PBE+D3 gives Ge_P (site 4 of 6) in ordered In0.5Ga0.5P (Pm) (1 in 12) (remark: doubtful: it includes the strain energy of another functional's geometry) a substitution energy of 1.5 eV.
MACE-MPA-0 (machine-learned potential) predicts that I_Te (site 1 of 4) in NbWSe2Te2 (P3m1) (1 in 12) (remark: doubtful: it includes the strain energy of another functional's geometry) has a substitution energy of 1.0 eV.
PBEsol predicts that Cr substituting for Pt in Cs2PtH6 (Fm-3m) (1 in 4) has a substitution energy of 4.7 eV.
SevenNet-0 (machine-learned potential) gives O substituting for C in Hf2CSi (Imm2) (1 in 8) a substitution energy of -3.0 eV.
PBEsol gives H substituting for O in IrO2 (P42/mnm) (1 in 16) (remark: doubtful: it includes the strain energy of another functional's geometry) a substitution energy of 2.9 eV.
PBEsol predicts that O_N (site 4 of 4) in Sn3N4 (P31c) (1 in 16) has a substitution energy of -2.5 eV.
PET-OMat-S+D3(BJ) (machine-learned potential) predicts that P_Se in Se (P3121) (1 in 27) has a substitution energy of 0.6 eV.
PET-MAD-S 1.6+D3(BJ) (machine-learned potential) gives As_S (site 3 of 3) in ordered MoS0.75Se1.25 (P3m1) (1 in 9) a substitution energy of 1.5 eV.
PBE+D3(BJ) predicts that Pb_Al (site 2 of 4) in ordered AlSe0.75S0.25 (P3m1) (under +3% of biaxial strain in the (0001) plane, 1 in 16) has a substitution energy of 1.9 eV.
r2SCAN gives Sn_Sb in Al3As2Sb (I-4m2) (1 in 5) (remark: doubtful: it includes the strain energy of another functional's geometry) a substitution energy of 1.6 eV.
r2SCAN gives F_O (next to 2 Ru and 1 W) in WRuO4 (P-421m) (1 in 16) a substitution energy of 0.3 eV.
PBEsol predicts that Sb_Sn in ordered Si0.5Ge0.25Sn0.25 (P-6m2) (1 in 8) has a substitution energy of 0.4 eV.
PBEsol gives Te_As in Ga4P2AsSb (R3m) (1 in 4) (remark: doubtful) a substitution energy of 0.8 eV.
optB88-vdW gives Ti_Sn (next to 4 S and 2 Te) in ordered SnS1.5Te0.5 (Ima2) (1 in 8) (remark: doubtful: it includes the strain energy of another functional's geometry) a substitution energy of -2.5 eV.
r2SCAN gives Al_Be in chalcopyrite BeGeP2 (1 in 8) (remark: doubtful: it includes the strain energy of another functional's geometry) a substitution energy of 0.7 eV.
r2SCAN predicts that Te_Sb in LiSrSb (Pnma) (1 in 8) has a substitution energy of 0.0 eV.
PBEsol predicts that P_C (site 4 of 4) in MoSi3C4 (P3m1) (1 in 16) has a substitution energy of 1.2 eV.
MACE-MPA-0 (machine-learned potential) gives Y substituting for Hf (site 2 of 3) in Hf3W3Al2C4 (P3m1) (1 in 12) a substitution energy of 1.2 eV.
PBE predicts that Ru_Ir in γ-Ir2Zn11 (1 in 4) (remark: doubtful: it includes the strain energy of another functional's geometry) has a substitution energy of 0.6 eV.
PET-OMat-S+D3(BJ) (machine-learned potential) predicts that Pb_Bi (next to 1 Se and 5 Te) in BiSbSeTe2 (P1) (1 in 6) has a substitution energy of -0.1 eV.
PBE predicts that Ge_In (site 5 of 6) in In6Al2N7As (Cm) (1 in 12) has a substitution energy of 0.4 eV.
PBE+D3(BJ) gives Cl_Se (site 1 of 2) in Al4TeSe2S (P3m1) (1 in 8) a substitution energy of 0.5 eV.
r2SCAN predicts that B_C (site 1 of 5) in SiC (P3m1) (1 in 20) (remark: doubtful) has a substitution energy of 2.4 eV.
PBE gives Ag_Co in CoNiSi4 (R-3m) (1 in 4) a substitution energy of 3.8 eV.
LDA predicts that Hg substituting for Al (site 3 of 6) in GaAl6P7 (Cm) (1 in 18) (remark: doubtful: it includes the strain energy of another functional's geometry) has a substitution energy of 1.9 eV.
PBE+D3(BJ) predicts that Bi_Si in SiO2 (R32) (1 in 9) (remark: doubtful: it includes the strain energy of another functional's geometry) has a substitution energy of 7.0 eV.
PBEsol gives Ca_Cu (site 1 of 3) in Cu10Hg2Sb4S13 (I-42m) (1 in 10) a substitution energy of -2.8 eV.
PBEsol gives Ge_Sb in ordered AlAs0.5Sb0.5 (R3m) (1 in 7) a substitution energy of 0.6 eV.
r2SCAN predicts that Cd_Sb (site 1 of 3) in a sheet of BiSb3Se6 (1 in 6) (remark: doubtful) has a substitution energy of -0.3 eV.
PET-OMat-S (machine-learned potential) gives Ga substituting for In in Y3InN4 (I4/mmm) (1 in 4) a substitution energy of 0.1 eV.
optB88-vdW gives Ga_Si in NiSiAs (F-43m) (1 in 8) (remark: doubtful: it includes the strain energy of another functional's geometry) a substitution energy of -0.5 eV.
PBEsol predicts that Ga_Sn in TiSnS4 (Imma) (1 in 6) has a substitution energy of 0.2 eV.